Calculated properties

monoclinic HfO₂, tellurium atom occupying an oxygen lattice site, at the O site with 3 Hf neighbors (average distance 2.08 Å), spin moment 1 μB in the +3 charge state and 0 μB in the +2 charge state, with the +3 charge state in a metastable structure
functional: DD-r2SCAN
remark: it has rearranged away from the named sites; one charge is never the lowest (negative U); such values missed their lab check
emission width at 0 K (electron capture at charge +3): 0.52 eV

beta-Si₃N₄ (space group P6₃/m), silicon-on-nitrogen antisite next to a nitrogen vacancy, 3-fold Si-coordinated N site (mean distance 1.73 Å) and 3-fold Si-coordinated N site (mean distance 1.74 Å), total magnetic moment 1 μB for q = +3 and 0 μB for q = +2
functional: HSE06
remark: the pair isn't bound at some charges; such values missed their lab check
emission width at 0 K (electron capture at charge +3): 0.54 eV

4H-SiC (space group P6₃mc), interstitial titanium atom, μ_tot(q = +4) = 0 μB, μ_tot(q = +3) = 1 μB
functional: DD-r2SCAN
remark: an unsure charge correction; such values missed their lab check
emission width at 0 K (electron capture at charge +4): 0.38 eV